ordered GaSe0.75S0.25 (space group P63mc, #186), -1.2% (0001) biaxial strain | DD-r2SCANH | calculated band gap: 2.42 eV
Ga2CuTi2Zr (space group I4/mmm, #139) | HISS | calculated band gap: 0.00 eV
Be2Zn4S2TeSe3 (space group C2) | PBEsol | calculated band gap: 1.68 eV
W3MoSe2Te6 (space group P3m1), -1.2% uniaxial strain along [1-100] | rVV10 | calculated band gap: 0.36 eV
InPdPtZr (space group Imm2, #44) | LAK | calculated band gap: 0.00 eV
ordered In0.25Al0.75N (space group Pmm2, #25) | GLLB-SC | calculated band gap: 3.44 eV
NiRu2Mo (space group P-6m2, #187), pressurized to 4.5 GPa | HSEsol | calculated band gap: 0.00 eV
Ir5Mo (space group Cmmm, #65), pressurized to 4 GPa | HSE12s | calculated band gap: 0.00 eV
ordered PbSi0.25Ge0.75 (space group P3m1, #156), -2.25% (10-10) biaxial strain | HSE06 | calculated band gap: 0.00 eV
Pt3Zn (space group I4/mmm), on the lattice of Ir3Zn | PBEsol | calculated band gap: 0.00 eV
Be4ZnSSe4 (space group I-4m2, #119) | HSE06 | calculated band gap: 3.33 eV
B4P2AsSb (space group Pmm2, #25) | GFN1-xTB (tight binding) | calculated band gap: 1.14 eV
Al5P2AsSb2 (space group R3m, #160) | r2SCAN0 | calculated band gap: 1.79 eV
TaBe2 (space group P6/mmm, #191) | MS-B86bl | calculated band gap: 0.00 eV
Sc2AuZn (space group P4/mmm) | WC | calculated band gap: 0.00 eV
B4AsP3 (space group Cm, #8) | HSE06 | calculated band gap: 1.72 eV